Simulation summary

At the PBEsol level, the point defect V_La[0] in LaO4Pd2 (space group I41/a) (28-atom cell, from the pure elements) shows an energy of formation of 11.2 eV. At the PBEsol level, a neutral Rh vacancy in BaIrRhSi2 (space group I-4m2) (25-atom cell, from the pure elements) shows an energy of formation of 2.4 eV. According to PBEsol, the point defect Cu_Mg[0] in Cu2MgSi2Sr (space group P-3m1) (24-atom cell, from the pure elements) has an energy of formation of 0.7 eV. At the WC level, the point defect V_Zn[0] (site 2 of 2) in Cd3HgTe6Zn2 (space group Pm) (24-atom cell, from the pure elements) (remark: doubtful: it includes the strain energy of another functional's geometry) shows an energy of formation of 2.2 eV.